Simulation summary

Within r2SCAN+rVV10, amorphous Ti19.5Nb6.4Al4.7La3O66.4 (remark: a learned potential made the glass) is found to have a vibrational specific heat (harmonic, T = 100 K) of 0.211 kJ/(kg K), a vibrational specific heat (harmonic, T = 150 K) of 0.339 kJ/(kg K), a vibrational specific heat (harmonic, T = 200 K) of 0.441 kJ/(kg K), a vibrational specific heat (harmonic, T = 250 K) of 0.519 kJ/(kg K), a vibrational specific heat (harmonic, T = 300 K) of 0.577 kJ/(kg K) and a vibrational specific heat (harmonic, T = 400 K) of 0.653 kJ/(kg K).